First-principles data

crystal & system & method & remark & result \\
\hline
zircon-type HfSiO4 & iron-for-hafnium substitution, charge 0, spin 3, about C1 symmetry, nucleus: O with 1 Si at 1.63 Å, 1 Fe at 2.11 Å and 1 Hf at 2.26 Å, 2.11 Å from the atom with the most spin & HSE06 & the ground state is unsure; the sign means little, as η is near 1 & ¹⁷O quadrupole coupling constant 3.32 MHz; quadrupole asymmetry parameter 0.99 \\
tetragonal P42/nmc ZrO2 with In substituting 6.25% of the cation sites and charge-compensating vacancies on 1.56% of the O sites & lattice-matched to the polar phase's (001) plane under -2% biaxial strain, own minimum-energy orientation, cation disorder from a single Zr30In2O63 SQS & HSE06 on r2SCAN+rVV10 geometries & not checked against measurements & E_HOMO − E_HOMO(polar Pca2_1 film), anion-aligned -0.09 eV; CBM relative to the polar Pca21 film's CBM, anion-aligned 0.21 eV \\